Q: What does a learned potential give for HfFeSb in F-43m (pair: Fe Hf)?
A: The minimum energy cost of exchanging two atoms (MLIP) is 4.81 eV.